Calculated properties

Ga$_2$Fe$_9$O$_{12}$ [#2] by r2SCAN+U → lowest optical phonon frequency ω$_{opt}$(Γ) 121 1/cm
ZrSnTe4 [Cmc21] by strained cells' levels (r2SCAN, without spin-orbit coupling) → hole deformation potential 0.9 eV
CoFeSm [#74] by r²SCAN → compression modulus 99 GPa
Zn$_3$Pd$_2$Ce [#191] by r²SCAN (remark: the magnetic order is undecided) → maximum local magnetic moment 1.03 μ_B, μ$_{0M}$ 0.16 T, magnitude of the spin polarisation P at the Fermi energy 22 %, lowest energy among non-FM spin configurations, referenced to FM 3 meV per magnetic atom
Pr$_3$TlO$_6$ [#36] by Boltzmann equation in r2SCAN → coherence fraction κ$_C$/(κ$_P$ + κ$_C$) at 300 K from r2SCAN BTE calculations 10.01 %, mean relative phonon linewidth at 300 K (r2SCAN) 2.4 %, r2SCAN BTE lattice thermal conductivity at 300 K, averaged over x, y and z 3.47 W/(m·K)
Co$_2$FeB (001) surface [#62] by r²SCAN → specific surface energy 2.66 J m⁻²
Y$_3$GeN [#127] by GGA-PBEsol → ΔH$_f$ -1.13 eV per atom
Na6GaGe2 [R-3m] by G₀W₀@r2SCAN → τ$_e$ at 2 eV (G₀W₀) 3.5 fs, single-shot GW inelastic MFP of excited electrons at 2 eV 1.7 nm, single-shot GW inelastic MFP of excited electrons at 5 eV 0.8 nm, quasihole lifetime at 2 eV from one-shot GW 2.8 fs, inelastic scattering length of holes at 2 eV in the G0W0 approximation 1.0 nm